Q: What does r2SCAN on r2SCAN+rVV10 geometries give for a surface Ru atom (bonded to H and 9 Ru; level with the adsorbate-free surface's top heavy atom; one of 4 alike) beside reacted SiH4 (split into SiH (on Ru) and 3 × H (on Ru)) on bare Ru(0001) (coverage 0.99 per nm²) (remark: other products may be lower)?
A: The ground-state QTAIM charge of Ru is 0.02 e and the final-state partial charge on Ru from Bader analysis, including the charge of the core hole is -0.26 e.